PBEsol ΔSCF on r2SCAN+rVV10 geometries predicts that a surface Hf atom (bonded to 6 O, and to O of the adsorbate; 1.3 Å below the adsorbate-free surface's top heavy atom) beside intact adsorbed MeOH on HfO₂(1̄11) (monoclinic, clean surface) (0.76 nm⁻² coverage) (remark: its lab check passed, but had no case like this; less sure for a transition metal in a compound) has an E_B(Hf 4f7/2) − E_B(substrate Hf 4f7/2) of 0.07 eV. transition-state theory on optB88-vdW//r2SCAN+rVV10 predicts that the reaction Ru(dmbd)(CO)3 → Ru(CO)3* + dmbd* (Ru(dmbd)(CO)3 = tricarbonyl(2,3-dimethylbutadiene)ruthenium) at a full inhibitor layer of 3-hexyne (bound by hexyne → C6H9* + ½ H2; 2.7 per nm²), less one molecule per cell, on bare Cu(111) (1.48 nm² cell, gas at 10 Pa) (remark: not checked against measurements; a by-product's leaving isn't counted; an unconfirmed saddle; the inhibitors move aside, over an unknown barrier; the product can fall back, so it assumes a further step that takes 1 s; with estimated vibrations) has a log10 of the site-normalised net rate (s⁻¹) at 150 °C, parallel reactions not considered of -9.4, a log10 of the site-normalised net rate (s⁻¹) at 250 °C, parallel reactions not considered of -8.3 and a log10 of the site-normalised net rate (s⁻¹) at 350 °C, parallel reactions not considered of -7.7. HSE06 on r2SCAN geometries predicts that an O atom (bonded to 1 In and 2 Ga; 2.58 Å from the defect) at an O vacancy (charge 0; the missing O was bonded to 1 In, 2 Ga and 1 Zn; nearest metals Ga at 1.5 Å, Zn at 1.7 Å, Ga at 2.4 Å, In at 2.5 Å and In at 3.5 Å) in amorphous InGaZnO₄ cooled from the melt at 270 K/ps (remark: such values missed their lab check; a learned potential made the glass) has a C_Q (e²qQ/h) of ¹⁷O of 5.59 MHz. r²SCAN gives O on F's site in rutile MgF2 (P42/mnm) a Bader charge on O for defect charge state q = +1 of -0.23 e, a Bader charge on O for defect charge state q = 0 of -0.88 e and a Bader charge on O for defect charge state q = -1 of -1.66 e. r2SCAN+rVV10 gives one Ne atom in amorphous-phase Si₂N₂O (at the minimum-energy site of one simulation cell, centre 2.74 Å from the closest atom of the guest-free glass, closest contact Ne···O = 2.76 Å) (remark: not checked against measurements; a learned potential made the glass) an energy of solution from the gas phase (negative if energetically favourable) of -0.15 eV and a zero-point vibrational energy (ZPVE) correction to the solution energy of 0.02 eV. transition-state theory on ωB97M-V//r2SCAN+rVV10 predicts that the reaction Ru(acac)2(CO)2 → Ru(acac)2(CO)* + CO (Ru(acac)2(CO)2 = bis(acetylacetonato)dicarbonylruthenium) at a full inhibitor layer of acetic acid (bound by AcOH + OH* → C2H3O2* + H2O; 3.4 per nm²), less one molecule per cell, on amorphous SiO2 with 4.1 OH per nm² (1.45 nm² cell, gas at 10 Pa) (remark: not checked against measurements; one patch of a glass that a learned potential made; the slab has a lower form; with estimated vibrations) has a log10 of the site-normalised net rate (s⁻¹) at 150 °C, parallel reactions not considered of -12.2, a log10 of the site-normalised net rate (s⁻¹) at 250 °C, parallel reactions not considered of -10.6 and a log10 of the site-normalised net rate (s⁻¹) at 350 °C, parallel reactions not considered of -9.5. unimolecular rate theory on ωB97M(2)//PBE0-D3(BJ) gives gaseous Mo(C6H6)2 (10 Pa partial pressure, N₂ buffer gas at 100 Pa) (remark: the same calculation in ωB97M-V missed its lab check on main-group rates) a log10 of an upper bound on the total one-step unimolecular decomposition rate in s⁻¹ at 100 °C of -33.4, a log10 of an upper bound on the total one-step unimolecular decomposition rate in s⁻¹ at 200 °C of -22.4, a log10 of an upper bound on the total one-step unimolecular decomposition rate in s⁻¹ at 300 °C of -15.2, a log10 of an upper bound on the total one-step unimolecular decomposition rate in s⁻¹ at 400 °C of -10.2 and a temperature at which the maximum estimate of the total one-step unimolecular dissociation rate reaches 0.01 s⁻¹ of 670 °C. LAK on r2SCAN geometries gives an O atom (bonded to 2 In and 2 Ga; 2.92 Å from the defect) at an O vacancy (charge 0; the missing O was bonded to 3 In and 1 Zn; nearest metals In at 1.9 Å, In at 2.2 Å, Zn at 2.3 Å, In at 2.3 Å and Zn at 3.2 Å) in a-In–Ga–Zn–O with cation ratio In:Ga:Zn = 4:2:3 (remark: such values missed their lab check; a learned potential made the glass; it may ionize in a larger cell) a C_Q (e²qQ/h) of ¹⁷O of 2.25 MHz. a collision-limit estimate on ωB97M-V//PBE0-D3(BJ) predicts that the gas-phase reaction BCl2(OEt) → BCl2 + OEt (remark: not checked against measurements) has a log10(k∞,max/s⁻¹) at 200 °C of -43.2, a log10(k∞,max/s⁻¹) at 300 °C of -32.2 and a log10(k∞,max/s⁻¹) at 400 °C of -24.5. RPBE//rev-vdW-DF2 gives COOH* dissociation to CO* + OH* on Al₃Ti(110)-Al (remark: not checked against measurements) a Δ_rE for separately adsorbed species of -1.05 eV. HSE predicts that an ordinary Si–Si bond with additional Cl in the vicinity of the interface of SiO₂ with (001) silicon (model 2) (1.9 Å deep in Si, measured from interface 1) (remark: one site in one model; the passivant doesn't stay bonded at the defect; not checked against measurements) has an energy gained on binding a free chlorine atom when the Fermi level lies at silicon mid-gap of 1.51 eV and an E_b vs. free Cl atom (E_F = E_C of Si, positive if bound) of 2.07 eV. r²SCAN predicts that an O atom (bonded to 1 In, 1 Ga and 2 Zn; 3.74 Å from the defect) at interstitial H (charge -1; as a hydroxyl; nearest metals Ga at 2.5 Å, In at 2.5 Å, In at 2.6 Å, In at 2.7 Å and Zn at 2.8 Å) in a-In–Ga–Zn–O with cation ratio In:Ga:Zn = 1:1:4 (remark: such values missed their lab check; a learned potential made the glass; it may ionize in a larger cell; metals trap two of the electrons, and in HSE06 such forms are almost never as stable as charge +1; includes a lasting rearrangement of the glass; the sign means little, as η is near 1) has a C_Q (e²qQ/h) of ¹⁷O of 2.89 MHz and an EFG asymmetry parameter η of 0.93. scalar-relativistic r2SCAN gives a free pair of neutral silver and indium atoms (lowest-energy electronic solution found, interaction potential in units of the bare nucleus–nucleus Coulomb energy) (remark: not checked against measurements) a Coulomb screening factor for atoms 2.4 Å apart of -0.000122. transition-state theory on HSE06-D3(BJ)//r2SCAN+rVV10 predicts that Mo(C6H6)2 adsorbed on a full inhibitor layer of acetic acid (bound by AcOH + OH* → C2H3O2* + H2O; 5.4 per nm²), less one molecule per cell, on amorphous Al₂O₃ film surface with an areal OH density of 7.2/nm² (supercell area 1.11 nm², p_gas = 10 Pa) (remark: not checked against measurements; a structure isn't fully relaxed; one patch of a glass that a learned potential made; the reference layer relaxed to a lower form; the slab has a lower form; with estimated vibrations) has a base-10 logarithm of the equilibrium fractional coverage of the intact adsorbate at 250 °C, without reactions of -5.7. TASK predicts that near-interfacial nitrogen vacancy in the Si₄O₅N₂/Si(001) system (d = 3.7 Å from interface 2 into a-Si₄O₅N₂, local coordination 3 × Si) (remark: one site in one model; the defect moves or rebonds away from this site; the same calculation in HSE06 missed its lab check) has an effective correlation energy U for defect charge q = 0 of -0.94 eV. r2SCAN+rVV10 gives the 10-cation-layer free-standing (0001) slab of hexagonal wurtzite GaN (P63mc) (2×2 in-plane supercell, A = 35 Å², 3 OH⁻ added to the positive termination and an equal number of H⁺ to the negative one) (remark: not checked against measurements) an avg. N bond length (N CN = 3, negative polar face) of 1.88 angstrom, a mean Bader charge on N atoms coordinated to 3 cations on the negatively poled surface of -1.60 e, a d_avg(NH–cation) for 3-fold coordination at the negative polar surface of 1.96 angstrom and a mean net charge from Bader analysis of NH with 3 cation neighbours on the polarisation's negative face of -1.10 e.